Compound	Symmetry	System	Method	Remark	Result
BaInAsO	Pmc21	p-type transport	HSE06+SOC	-	Seebeck coefficient at 900 K (doping 1e+18 per cm³) 631 μV/K; Seebeck coefficient at 900 K (doping 1e+19 per cm³) 445 μV/K; Seebeck coefficient at 900 K (doping 1e+20 per cm³) 251 μV/K; Seebeck coefficient at 900 K (doping 1e+21 per cm³) 84 μV/K
Ca2InAlSe5	Cmc21	at 300 K	r2SCAN+rVV10	-	frequency below which heat is carried (50%) 47 cm-1; frequency below which heat is carried (90%) 156 cm-1
Na2BO2(OH)	Pnma	electron carriers	HSE06+SOC	-	Seebeck coefficient at 300 K (doping 1e+18 per cm³) -410 μV/K; Seebeck coefficient at 300 K (doping 1e+19 per cm³) -219 μV/K; Seebeck coefficient at 300 K (doping 1e+20 per cm³) -71 μV/K
cubic double perovskite Sr2MgTeO6	Fm-3m	electrons	r2SCAN+SOC	-	Seebeck coefficient at 900 K (doping 1e+18 per cm³) -520 μV/K; Seebeck coefficient at 900 K (doping 1e+19 per cm³) -324 μV/K; Seebeck coefficient at 900 K (doping 1e+20 per cm³) -146 μV/K
Sb2SeS2	C2/m	-	HSE06+SOC	-	undoped Seebeck coefficient (best conducting, 900 K) -280 μV/K; undoped Seebeck coefficient (second, 900 K) -80 μV/K; undoped Seebeck coefficient (third, 900 K) -460 μV/K
BaMgSi	Pnma	p-type transport	r2SCAN+SOC	The undoped crystal's own electrons and holes change the coefficient by 10 μV/K or more up to 10¹⁸ per cm³ at 300 K, up to 10¹⁹ at 600 K and up to 10²⁰ at 900 K, and the second set's often at heavier doping and lower temperature too. Those values hang on the gap, and on giving electrons and holes the same relaxation time. r2SCAN usually makes a gap too narrow. HSE06 gives these bands a gap of 0.37 eV	Seebeck coefficient at 600 K (doping 1e+18 per cm³) 84 μV/K; Seebeck coefficient at 600 K (doping 1e+19 per cm³) 255 μV/K; Seebeck coefficient at 600 K (doping 1e+20 per cm³) 233 μV/K; Seebeck coefficient at 600 K (doping 1e+21 per cm³) 72 μV/K
Ca3HfSi2O9	P21/c	-	r²SCAN	-	electronic permittivity 3.09; ionic permittivity 7.98; refractive index 1.76; birefringence 0.021; reflectance below the gap 0.075; electronic polarisability 19.0 Å³ per formula unit
CuAu-ordered InGaP2	P-4m2	-	r2SCAN+SOC	-	undoped conductivity over relaxation time (900 K) 0.0013 ×10¹⁸ per Ω m s